Simulation summary

Calculations on interstitial O in a heterostructure of amorphous Al2O3 between TiN(001) electrodes (z = 7.4 Å from the electrode's outer plane, interface 1, within a-Al2O3, 8.6×10¹³ cm⁻²) with HSE06 hybrid DFT (remark: one site in one model; includes another atom's leaving its site; includes a wider rearrangement of the stack; a lone defect's would differ; only one void was searched; not checked against measurements) yield a formation energy with the electron reservoir at the electrode Fermi level and O2 molecules as the atomic reservoir of -5.29 eV. With r2SCAN meta-GGA, we obtain for heavily doped InGaZnO4 (R3m) in which 1.4×10²¹ niobium atoms per cm³ replace 11.1% of the gallium atoms (Ga/Zn layer-ordered crystal, periodic neutral dopants on Cs sites, pristine r2SCAN cell, no SOC) (remark: the same calculation in HSE06 missed its lab check; another form is close in energy, and other methods may prefer it) a Fermi energy EF above the valence-band maximum (VBM) of 3.126 eV, an upward shift of the absorption onset energy of 1.384 eV, an electron effective mass from the plasma frequency of 0.491 m_e and a bare plasma energy of 1.96 eV. With HSE06 hybrid DFT, we obtain for the carbon-hydrogen pair (C_{Si}–H_{i}) in elemental silicon (Si) (ground-state configuration in each charge state) an Ω_rel for q = -1 with EF at the valence-band maximum of -12.1 Å³, a relaxation volume (charge state -1, electron reservoir at the CBM) of -9.3 Å³, a ∂E^f/∂ε_biax, (001) plane, tensile ε > 0, q = -1, EF = VBM of 93 meV/%, a strain sensitivity of the defect formation energy under [110] uniaxial tensile stress, signed minimum over orientations (q = -1, Fermi level at VBM) of -30 meV/% and a maximum strain derivative of the defect formation energy over orientations, uniaxial tension along [110], charge state -1, Fermi level at the VBM of 118 meV/%. With PBE0-D3(BJ)//ωB97X-D3(BJ), we obtain for the gas-phase ion-pair formation e⁻ + CoCl2(NMe3) → CoCl(NMe3)⁺ + Cl⁻ + e⁻ (remark: not checked against measurements) a thermochemical threshold at 0 K of 7.15 eV.